* gas-phase addition of BH3 to RuO4 to form RuH(O)3(BH2O): r2SCAN-D4 on a saddle from the learned potential OrbMol-v2 (remark: not checked against measurements; DFT didn't confirm this saddle) relative electronic energy of the singlet TS for step 1 of 2 (separated reactants taken as zero) -53.7 kJ/mol